monoclinic NaCrF₄ (P2₁/c) / r2SCAN+U / bulk modulus K 50 GPa
Y5ScPd6 (Immm) / r²SCAN / abs. cross section per particle volume (small sphere in water, 400–700 nm) 33 μm²/μm³ / abs. cross section per particle volume (small sphere in water, 700–1350 nm) 7.8 μm²/μm³